* NaBa2Ni3O6 [Fmmm, No. 69], Na_i^×, pure-element reservoirs, 24-atom supercell: hybrid DFT (HSE06) (remark: doubtful: it includes the strain energy of another functional's geometry) formation energy -0.03 eV